DFT results

Task: estimate the r2SCAN meta-GGA result for ReAl2Si in P42/mnm.
Answer: theoretical direct gap E_g^dir 0.75 eV